pristine tungsten (100) surface, one impact of a neutral 8 eV He atom, incidence: normal, impact parameters: 1.19 Å (first-layer W) and 1.11 Å (W, 1.5 Å deep), slab temperature: 0 K, depth origin: topmost host atom, positive downward by r2SCAN molecular dynamics (remark: one trajectory, not a mean) => projectile KE after 0.7 fs 7.96 eV, projectile KE after 4 fs 7.86 eV, projectile KE after 7.3 fs 7.62 eV, projectile KE after 10.8 fs 6.90 eV, projectile KE after 14.7 fs 4.01 eV, projectile KE after 19.4 fs 4.24 eV